DFT results

crystal, space group, system, theory, result
Zn2Pd3Mg3, Immm, -, DFT (r2SCAN), volume per atom 15.3 A^3/atom
SnY5Te5, C2/m, He(i) center, r2SCAN+rVV10, binding energy of a single interstitial He atom -0.19 eV; ΔV_rel(He_i) 3.5 Å^3; net cell magnetic moment change ΔM for one added He atom 0.00 μ_B